Simulation summary

With Boltzmann equation in the hybrid HSE06, we obtain for Cr2SiO5 (I41/amd) (temperature: 600) (remark: without scattering by spins) a HSE06 lattice thermal conductivity κ_lat at 600 K, averaged over x, y and z of 13.4 W/(m K), a LTC in the most thermally resistive direction at 600 K from the phonon Boltzmann equation at the HSE06 level of 7.25 W/(m K) and a max-to-min anisotropy ratio of the phonon thermal conductivity at 600 K from HSE06 BTE calculations of 2.27.